First-principles data

According to rev-vdW-DF2, MoF* → Mo* + F* on Si-terminated Mo3Si(110) with 14.8 Si/nm² preadsorbed (lateral cell area: 1.35 nm²) (remark: the layer has a lower arrangement that the search missed; the barrier may be too high, as the path starts above the reactants' lowest state; the saddle has no imaginary mode on a rigid slab; the surface itself rearranges; a lower path, on which other bonds change too, may exist) has a Mo-F distance in the transition state (breaking bond) of 2.87 Å, a net Bader charge on the adsorbate in the transition state of -0.78 e and a zero-point correction to the forward barrier of -0.01 eV.